the reaction Ru(Me-amd)2(CO)2* → Ru(CH3NC(CH3)NCH2)(Me-amd)(CO)2* + H* on Ru(0001) precovered with 4.4 C2H5 per nm² (1.59 nm² cell, Me-amd: N,N'-dimethylacetamidinate) was studied in RPBE//rev-vdW-DF2 (remark: the layer rearranges into a higher form than its reference, and a lower one may exist; the search may have missed a lower arrangement of the layer; it binds differently on the clean surface), where its transition-state destabilization relative to the clean surface, both energies referenced to the gas (positive = less stable) equals 3.53 eV.

Within optB88-vdW//rev-vdW-DF2, Al(CH₃)₃* dissociation to Al(CH₃)₂* + CH₃* on Rh(111) with 1.3 acac/nm² preadsorbed (1.57 nm² cell, acac: acetylacetonate) (remark: the same calculation in rev-vdW-DF2 missed its lab check on clean surfaces' barriers; the clean surface's cell may differ in width; the top lies below the separated reactants or products) is found to have a transition-state destabilization relative to the clean surface, both energies referenced to the gas (positive = less stable) of -0.02 eV.